First-principles data

Crystal; Symmetry; Method; Result; observed
LiHgZn2F8; Cmmm; r2SCAN meta-GGA; "electron density-of-states effective mass 24 m₀; effective density of states in the conduction band at 300 K 2.9e+21 per cm³; separation between the lowest conduction band and the next one of the same spin 3.55 eV; valence-band hole effective mass 3.0 m₀; hole DOS effective mass 12 m₀; effective valence band density of states (300 K) 1e+21 per cm³"; -
silver gallium selenide; P-4m2; r2SCAN+rVV10; "electron density-of-states effective mass 0.081 m₀; effective density of states in the conduction band at 300 K 5.8e+17 per cm³; energy offset of the second conduction band from the first 2.05 eV; valence-band hole effective mass 0.71 m₀; hole DOS effective mass 1.7 m₀; effective valence band density of states (300 K) 5.7e+19 per cm³"; -
AuKRbP; P21/m; r2SCAN+rVV10; "electron density-of-states effective mass 0.39 m₀; effective density of states in the conduction band at 300 K 6.2e+18 per cm³; energy offset of the second conduction band from the first 0.79 eV; valence-band hole effective mass 2.6 m₀; hole DOS effective mass 2.3 m₀; effective valence band density of states (300 K) 9e+19 per cm³"; -
Cu2B2SeS3; C2; r2SCAN meta-GGA; "electron density-of-states effective mass 0.47 m₀; effective density of states in the conduction band at 300 K 8e+18 per cm³; energy offset of the second conduction band from the first 1.13 eV; valence-band hole effective mass 0.67 m₀; hole DOS effective mass 0.84 m₀; effective valence band density of states (300 K) 1.9e+19 per cm³"; -
CsK2InCl4; P2/m; r2SCAN+rVV10; "electron density-of-states effective mass 0.76 m₀; effective density of states in the conduction band at 300 K 1.7e+19 per cm³; energy offset of the second conduction band from the first 0.85 eV; valence-band hole effective mass 5.2 m₀; hole DOS effective mass 7.9 m₀; effective valence band density of states (300 K) 5.5e+20 per cm³"; -
24R-zinc sulfide; -; r2SCAN meta-GGA; "electron density-of-states effective mass 0.20 m₀; effective density of states in the conduction band at 300 K 2.2e+18 per cm³; energy offset of the second conduction band from the first 0.46 eV; valence-band hole effective mass 1.1 m₀; hole DOS effective mass 1.9 m₀; effective valence band density of states (300 K) 6.5e+19 per cm³"; ZnS (phase not stated): hole mass = 0.58 m_e (300 K, zincblende and wurtzite not distinguished)
Al2MgB28; P1; r2SCAN meta-GGA; "electron density-of-states effective mass 1.5 m₀; effective density of states in the conduction band at 300 K 4.6e+19 per cm³; energy offset of the second conduction band from the first 0.84 eV; valence-band hole effective mass 1.2 m₀; hole DOS effective mass 2.1 m₀; effective valence band density of states (300 K) 7.6e+19 per cm³"; -
CdCaRbBr5; C2/c; r2SCAN+rVV10; "electron density-of-states effective mass 0.43 m₀; effective density of states in the conduction band at 300 K 7e+18 per cm³; energy offset of the second conduction band from the first 0.71 eV; valence-band hole effective mass 3.2 m₀; hole DOS effective mass 3.2 m₀; effective valence band density of states (300 K) 1.4e+20 per cm³"; -
BaLi2GeTeS3; Cm; r2SCAN+rVV10; "electron density-of-states effective mass 0.44 m₀; effective density of states in the conduction band at 300 K 7.4e+18 per cm³; energy offset of the second conduction band from the first 2.16 eV; valence-band hole effective mass 0.98 m₀; hole DOS effective mass 1.1 m₀; effective valence band density of states (300 K) 2.7e+19 per cm³"; -
DyTb2Rb3O6; C2/m; r2SCAN meta-GGA; "electron density-of-states effective mass 1.3 m₀; effective density of states in the conduction band at 300 K 3.8e+19 per cm³; energy offset of the second conduction band from the first 0.90 eV; valence-band hole effective mass 2.1 m₀; hole DOS effective mass 6.7 m₀; effective valence band density of states (300 K) 4.4e+20 per cm³"; -
PuScAcO6; P-31c; r2SCAN meta-GGA; "electron density-of-states effective mass 19 m₀; effective density of states in the conduction band at 300 K 2e+21 per cm³; separation between the lowest conduction band and the next one of the same spin 0.00 eV; absolute energy difference between the majority- and minority-spin conduction band edges 0.62 eV; valence-band hole effective mass 11 m₀; hole DOS effective mass 7.1 m₀"; -
OsPrBa2O6; Fm-3m; r2SCAN meta-GGA; "electron density-of-states effective mass 1.4 m₀; effective density of states in the conduction band at 300 K 4.1e+19 per cm³; separation between the lowest conduction band and the next one of the same spin 0.63 eV; valence-band hole effective mass 2.2 m₀; hole DOS effective mass 3.3 m₀; effective valence band density of states (300 K) 1.5e+20 per cm³"; -
Pd3NiTl2Se6; P-3m1; r2SCAN meta-GGA; "electron density-of-states effective mass 1.1 m₀; effective density of states in the conduction band at 300 K 3e+19 per cm³; energy offset of the second conduction band from the first 0.28 eV; valence-band hole effective mass 0.29 m₀; hole DOS effective mass 1.5 m₀; effective valence band density of states (300 K) 4.5e+19 per cm³"; -
MnO5Se; C2/c; r2SCAN+U; "electron density-of-states effective mass 3.5 m₀; effective density of states in the conduction band at 300 K 1.7e+20 per cm³; separation between the lowest conduction band and the next one of the same spin 0.98 eV; valence-band hole effective mass 2.0 m₀; hole DOS effective mass 8.0 m₀; effective valence band density of states (300 K) 5.7e+20 per cm³"; -
Tl3LiF6; Fm-3m; r2SCAN meta-GGA; "electron density-of-states effective mass 5.1 m₀; effective density of states in the conduction band at 300 K 2.9e+20 per cm³; energy offset of the second conduction band from the first 1.83 eV; valence-band hole effective mass 2.1 m₀; hole DOS effective mass 12 m₀; effective valence band density of states (300 K) 1e+21 per cm³"; -
manganese antimonate; P321; r2SCAN+U; "electron density-of-states effective mass 0.20 m₀; effective density of states in the conduction band at 300 K 2.2e+18 per cm³; separation between the lowest conduction band and the next one of the same spin 2.50 eV; absolute energy difference between the majority- and minority-spin conduction band edges 0.09 eV; valence-band hole effective mass 9.0 m₀; hole DOS effective mass 6.0 m₀"; -
Rb2NiMnBr6; Fm-3m; r2SCAN+U+rVV10; "electron density-of-states effective mass 1.2 m₀; effective density of states in the conduction band at 300 K 3.1e+19 per cm³; separation between the lowest conduction band and the next one of the same spin 0.83 eV; absolute energy difference between the majority- and minority-spin conduction band edges 1.65 eV; valence-band hole effective mass 1.3 m₀; hole DOS effective mass 5.5 m₀"; -
Rb2MgCl4; I4/mmm; r2SCAN+rVV10; "electron density-of-states effective mass 0.41 m₀; effective density of states in the conduction band at 300 K 6.6e+18 per cm³; energy offset of the second conduction band from the first 0.94 eV; valence-band hole effective mass 4.5 m₀; hole DOS effective mass 6.8 m₀; effective valence band density of states (300 K) 4.4e+20 per cm³"; -
MoCeSrN4; P21/m; r2SCAN meta-GGA; "electron density-of-states effective mass 15 m₀; effective density of states in the conduction band at 300 K 1.5e+21 per cm³; energy offset of the second conduction band from the first 0.00 eV; valence-band hole effective mass 2.3 m₀; hole DOS effective mass 3.7 m₀; effective valence band density of states (300 K) 1.8e+20 per cm³"; -
CuHoCaSe3; Cmcm; r2SCAN meta-GGA; "electron density-of-states effective mass 0.86 m₀; effective density of states in the conduction band at 300 K 2e+19 per cm³; energy offset of the second conduction band from the first 0.33 eV; valence-band hole effective mass 0.89 m₀; hole DOS effective mass 1.2 m₀; effective valence band density of states (300 K) 3.1e+19 per cm³"; -
C10H8N2O4; P21; r2SCAN+rVV10; "electron density-of-states effective mass 11 m₀; effective density of states in the conduction band at 300 K 9.3e+20 per cm³; energy offset of the second conduction band from the first 0.00 eV; valence-band hole effective mass 12 m₀; hole DOS effective mass 10 m₀; effective valence band density of states (300 K) 8.5e+20 per cm³"; -
C16H16CuN4O8; P-1; r2SCAN+rVV10; "electron density-of-states effective mass 11 m₀; effective density of states in the conduction band at 300 K 9.4e+20 per cm³; separation between the lowest conduction band and the next one of the same spin 0.36 eV; absolute energy difference between the majority- and minority-spin conduction band edges 0.38 eV; valence-band hole effective mass 8.7 m₀; hole DOS effective mass 8.2 m₀"; -
NiGd2O4; I4/mmm; r2SCAN+U; "electron density-of-states effective mass 0.66 m₀; effective density of states in the conduction band at 300 K 1.4e+19 per cm³; separation between the lowest conduction band and the next one of the same spin 0.61 eV; valence-band hole effective mass 0.97 m₀; hole DOS effective mass 3.7 m₀; effective valence band density of states (300 K) 1.8e+20 per cm³"; -
ReCr2O6; P42/mnm; r2SCAN+U; "electron density-of-states effective mass 2.6 m₀; effective density of states in the conduction band at 300 K 1e+20 per cm³; separation between the lowest conduction band and the next one of the same spin 0.00 eV; absolute energy difference between the majority- and minority-spin conduction band edges 0.61 eV; valence-band hole effective mass 1.8 m₀; hole DOS effective mass 4.4 m₀"; -